formula; symmetry; theory; result
VMnSi; P-62m; r2SCAN meta-GGA; resistivity times mean free path along worst axis 32.1 ×10⁻¹⁶ Ω m²
Co2Pd9Pt; P4/mmm; r2SCAN meta-GGA; "magnetisation 0.50 T; spin polarisation at Fermi level -57 %"